At the r²SCAN, with faces that a learned potential relaxed and DFT didn't level, LiSr2TiN3 in P4/nmm shows a formation energy of a 5 nm particle, from slabs that a learned potential relaxed and DFT didn't of -0.993 eV per atom.
According to r²SCAN, with faces that a learned potential relaxed and DFT didn't, O6RuSb2 in P42/mnm, No. 136 (face: (0 0 1)) has a formation energy of a 5 nm particle, from slabs that a learned potential relaxed and DFT didn't of -1.215 eV per atom.
At the r²SCAN, with faces that a learned potential relaxed and DFT didn't level, LiVO2 in Fd-3m (face: (3 1 0)) shows a formation energy of a 5 nm particle, from slabs that a learned potential relaxed and DFT didn't of -2.448 eV per atom.
At the r²SCAN, with faces that a learned potential relaxed and DFT didn't level, K3CuF6 in P21/c shows a formation energy of a 5 nm particle, from slabs that a learned potential relaxed and DFT didn't of -2.512 eV per atom.
According to r²SCAN, with faces that a learned potential relaxed and DFT didn't, Ca2Cd2Nd in P4/mbm, No. 127 (face: (0 0 1)) has a formation energy of a 5 nm particle, from slabs that a learned potential relaxed and DFT didn't of -0.043 eV per atom.
According to r²SCAN, with faces that a learned potential relaxed and DFT didn't, AsIr3P in I4/mmm, No. 139 has a formation energy of a 5 nm particle, from slabs that a learned potential relaxed and DFT didn't of -0.136 eV per atom.
According to r²SCAN, with faces that a learned potential relaxed and DFT didn't, GaO6TaZr in P321, No. 150 has a formation energy of a 5 nm particle, from slabs that a learned potential relaxed and DFT didn't of -2.860 eV per atom.
At the r²SCAN, with faces that a learned potential relaxed and DFT didn't level, orthorhombic lutetium orthoaluminate shows a formation energy of a 5 nm particle, from slabs that a learned potential relaxed and DFT didn't of -3.454 eV per atom.
According to r²SCAN, with faces that a learned potential relaxed and DFT didn't, lanthanum sesquioxide in R-3m, No. 166 has a formation energy of a 5 nm particle, from slabs that a learned potential relaxed and DFT didn't of -3.515 eV per atom.
According to r²SCAN+rVV10, with faces that a learned potential relaxed and DFT didn't, TlBa6Ru2Nb3O18 in P-3m1 (face: (0 0 1)) has a formation energy of a 5 nm particle, from slabs that a learned potential relaxed and DFT didn't of -2.633 eV per atom.
At the r²SCAN, with faces that a learned potential relaxed and DFT didn't level, TiB in Cmcm shows a formation energy of a 5 nm particle, from slabs that a learned potential relaxed and DFT didn't of -0.626 eV per atom.
According to PBEsol, with faces that a learned potential relaxed and DFT didn't, Ba3BiNaO6 in R-3c, No. 167 has a formation energy of a 5 nm particle, from slabs that a learned potential relaxed and DFT didn't of -2.028 eV per atom.
According to r²SCAN+rVV10, with faces that a learned potential relaxed and DFT didn't, GeSiAs in C2/m has a formation energy of a 5 nm particle, from slabs that a learned potential relaxed and DFT didn't of 0.144 eV per atom.
At the r²SCAN+rVV10, with faces that a learned potential relaxed and DFT didn't level, In2O3 in Pbcn shows a formation energy of a 5 nm particle, from slabs that a learned potential relaxed and DFT didn't of -1.728 eV per atom.
According to PBEsol, with faces that a learned potential relaxed and DFT didn't, YPt2 in Fd-3m has a formation energy of a 5 nm particle, from slabs that a learned potential relaxed and DFT didn't of -0.820 eV per atom.
At the r²SCAN, with faces that a learned potential relaxed and DFT didn't level, Na2La2Ti2GeO10 in I4/mmm (face: (0 0 1)) shows a formation energy of a 5 nm particle, from slabs that a learned potential relaxed and DFT didn't of -2.926 eV per atom.